[r2SCAN ΔSCF on r2SCAN+rVV10 geometries] bare (-111) surface of monoclinic HfO2, C atom (in C4F5; bonded to 2 F and C) of reacted hexafluorobutadiene (split into C4F5 (on Hf and O) and F (on Hf)), coverage 0.76 per nm² (remark: its lab check passed, but had no case like this; other products may be lower; less sure, as electrons probably drifted into a level that the hole pulls down): core-level C 1s binding energy (from the vacuum level of the adsorbate-free surface, calibrated to one measured line) = 295.65 eV
[HSE06 on r2SCAN geometries] amorphous InGaZnO4 of low density (5.24 g/cm³), O atom (neighbours Zn at 1.93 Å (which has 4 O), In at 2.01 Å (3 O), In at 2.12 Å (5 O); 2.68 Å from the defect) at an O vacancy (charge +1; the missing O was bonded to 3 In and 1 Zn; nearest metals In at 1.6 Å, In at 2.0 Å, In at 2.8 Å, Zn at 2.8 Å and Zn at 3.3 Å) (remark: not checked against measurements; a learned potential made the glass; this form is never the stable one in HSE06): isotropic ¹⁷O hyperfine coupling = -39.7 MHz, principal ¹⁷O hyperfine value (smallest in size) = -21.9 MHz, principal ¹⁷O hyperfine value (middle in size) = -22.6 MHz, principal ¹⁷O hyperfine value (largest in size) = -74.7 MHz